First-principles data

pristine (001) facet of monoclinic-phase ZrO2, ordered monolayer of the carboxylic acid C5H10O2 (R-COOH → RCOO* + H*, R = butyl, H* on a surface anion), molecules packed at 3.73 per nm², 1 to a cell by optB88-vdW on rev-vdW-DF2 geometries (remark: not checked against measurements; the surface may rebuild to a lower form; includes a rearrangement of the surface) => monolayer formation energy per molecule from the uncoated substrate and the vapor (negative values favorable) -2.72 eV
bare rutile TiO2(110), ordered monolayer of the phosphonic acid C2H7O3P (R-PO(OH)2 → RPO3H* + H*, R = ethyl, H* on a surface anion), 3.49 molecules per nm², 2 per cell by optB88-vdW on rev-vdW-DF2 geometries (remark: not checked against measurements; sensitive to the slab's thickness; protons moved, so the layer isn't quite the equation's product) => monolayer formation energy per molecule from the uncoated substrate and the vapor (negative values favorable) -2.66 eV